Formula; Space group; System; Theory; Remark; Result; lab value
K2NiF6; Fm-3m; -; PBEsol; -; V/N 15 Å^3/atom; -
AlNbC2; P3m1; -; PBEsol; -; "(ρλ)_avg over directions 31.69 10⁻¹⁶ Ω m²; basal-plane ρλ 30.53 10⁻¹⁶ Ω m²; c-axis resistivity–mean free path product 34.31 10⁻¹⁶ Ω m²; isotropic Poisson ratio (VRH) 0.335; polycrystalline longitudinal sound velocity 7.642 km/s; S-wave velocity of the polycrystalline material 3.806 km/s"; -
GeIn; Pm-3m; -; r2SCAN; -; "electronic density of states near the Fermi level (within about 0.2 eV) 0.478 states/eV per atom; ⟨vF⟩ 12.92 10⁵ m/s; isotropically averaged Drude plasma energy 10.90 eV; (ρλ)_avg over directions 6.068 10⁻¹⁶ Ω m²"; -
LaRu2P2; I4/mmm; -; PW91; -; calculated bandgap 0.0 eV; band gap = 0 eV (a metal, no gap)
α′-Ag3In; Pm-3m; 2.5 GPa; r²SCAN+D3(BJ); doubtful; electronic density of states near the Fermi level (within about 0.2 eV) 0.276 states/eV per atom; -
ordered Ta0.5Nb0.5C; P-6m2; -; MACE-MPA-0 (machine-learned potential); -; "elastic stiffness coefficient c44 39.79 GPa; isotropic Poisson ratio (VRH) 0.376; polycrystalline longitudinal sound velocity 6.260 km/s; S-wave velocity of the polycrystalline material 2.792 km/s; ΘD (elastic) 412.9 K"; -
delta-HfN; -; -; PBEsol; -; "a 4.502 angstrom; density 14.02 g/cc; average distance from each atom to its closest neighbor 2.251 angstrom; shortest Hf nearest-neighbour distance 2.251 angstrom; maximum first-shell bond length around hafnium 2.251 angstrom"; a = 4.518 Å (fcc), density = 13.8 g/cm³ (cubic, 298 K)
HfPdSi; F-43m; -; HSE03; -; calculated lowest direct bandgap 1.852 eV; -
ordered In0.5Al0.5N; Pmc21; -; r²SCAN+D3(BJ); -; direction-averaged hole mass mh (harmonic mean) 0.583 m0; -
ordered In0.25Ga0.25Al0.5N; I-4; -; PBEsol; -; "a 4.564 angstrom; lattice constant c 9.055 angstrom; density 5.186 g/cc; average distance from each atom to its closest neighbor 1.934 angstrom"; -
LaAuGe; P63mc; -; r2SCAN; doubtful; electronic density of states near the Fermi level (within about 0.2 eV) 0.206 states/eV per atom; -
GaAl2P2As; P3m1; (0001) biaxial strain, ε = +3%; LDA (VWN); -; calculated lowest direct bandgap 0.885 eV; -